* 4H-silicon carbide, manganese atom occupying a silicon lattice site, 4H polytype, charge +1, spin 1, on the hexagonal site of Si, about C3v symmetry, nucleus: C with 3 Si at 1.90 Å and 1 Mn at 1.92 Å, 1.92 Å from the atom with the most spin, mean of 4 alike: HSE06 (remark: may be spin-contaminated) principal ¹³C hyperfine coupling constant of smallest magnitude -23.2 MHz, ¹³C hyperfine tensor eigenvalue with the second-largest absolute value -23.5 MHz, principal ¹³C hyperfine coupling constant of largest magnitude -41.3 MHz, core-polarization correction to the ¹³C Fermi-contact hyperfine coupling 10.9 MHz